DFT results

VZn (Cmme) was studied in r²SCAN, where its absorption cross section per unit volume of a small sphere in water from 400 to 700 nm equals 9.1 μm²/μm³ and its absorption cross section per unit volume of a small sphere in water from 700 to 1350 nm equals 4.8 μm²/μm³.
Within r²SCAN, monoclinic La2Pd6Ge (C2/m, #12) is found to have an absorption cross section per unit volume of a small sphere in water from 400 to 700 nm of 16 μm²/μm³ and an absorption cross section per unit volume of a small sphere in water from 700 to 1350 nm of 5.4 μm²/μm³.
tetragonal La2CuAu3Ge4 (P-4m2, #115) was studied in r²SCAN, where its absorption cross section per unit volume of a small sphere in water from 400 to 700 nm equals 15 μm²/μm³ and its absorption cross section per unit volume of a small sphere in water from 700 to 1350 nm equals 6.5 μm²/μm³.
rhombohedral CePrN2 (R-3m, #166) was studied in r²SCAN, where its absorption cross section per unit volume of a small sphere in water from 400 to 700 nm equals 15 μm²/μm³ and its absorption cross section per unit volume of a small sphere in water from 700 to 1350 nm equals 12 μm²/μm³.